Calculated properties

r²SCAN run on Rh3AsTe3 (space group Cm, monoclinic), no spin finished: atomic volume = 21 Å^3/atom
r²SCAN run on Sr2TiGeO6 (space group Fm-3m, cubic) finished: D_calc = 5.69 g/cm3, crystal binding energy relative to isolated atoms = 5.90 eV per atom